triclinic CuMo2O8Y [P-1, no. 2] | PET-OMat-S (machine-learned potential) | B_0: 85 GPa